First-principles data

| Compound | Case | Functional | Remark | Result |
|---|---|---|---|---|
| (101) surface of α-cristobalite SiO2 with a single-silanol density of 4.9 nm⁻² | C atom (bonded to H, O and 2 C) of intact adsorbed InMe2(OiPr), surface coverage 0.61 nm⁻² | r2SCAN on r2SCAN+rVV10 geometries | at best metastable, as a reacted form is lower | Bader charge of C (ground state) 0.52 e; Bader charge of C (with the core hole, counting its charge) -0.57 e; adsorbate's gain of Bader electrons with the core hole (which overstates the charge transfer) 0.08 |
| clean Cu(111) | C atom (in C4H10AlO; bonded to H, O and 2 C) of the adsorbed product of the step AlMe2(OiPr) → AlMe(OiPr)* + Me*, surface coverage 1.14 nm⁻² | r2SCAN on r2SCAN+rVV10 geometries | the product may have lower forms | Bader charge of C (ground state) 0.55 e; Bader charge of C (with the core hole, counting its charge) -0.56 e; adsorbate's gain of Bader electrons with the core hole (which overstates the charge transfer) 0.53 |
| bare β-Si3N4 (0001) surface | C atom (bonded to N and 3 C) of intact adsorbed Ta(NtBu)(NEt2)3, surface coverage 0.67 nm⁻² | r2SCAN on r2SCAN+rVV10 geometries | the surface is metastable, as it has a lower form | Bader charge of C (ground state) 0.47 e; Bader charge of C (with the core hole, counting its charge) -0.66 e; adsorbate's gain of Bader electrons with the core hole (which overstates the charge transfer) 0.14 |
| bare, unpassivated (10-10) AlN | C atom (bonded to 2 C and F) of intact adsorbed hexafluorobutadiene, surface coverage 1.08 nm⁻² | r2SCAN on r2SCAN+rVV10 geometries | at best metastable, as a reacted form is lower | Bader charge of C (ground state) 0.38 e |
| HfO2(-111) (monoclinic, fluorinated, F coverage 18.3 nm⁻²) | C atom (bonded to 3 H and Si; one of 3 alike) of intact adsorbed SiMe3(OMe), surface coverage 0.76 nm⁻² | r2SCAN on r2SCAN+rVV10 geometries | the surface is metastable, as it has a lower form; a bond of the surface opens | Bader charge of C (ground state) -0.79 e; Bader charge of C (with the core hole, counting its charge) -1.40 e; adsorbate's gain of Bader electrons with the core hole (which overstates the charge transfer) 0.06; range of the initial-state C 1s shifts over the like atoms (highest less lowest) 0.45 eV |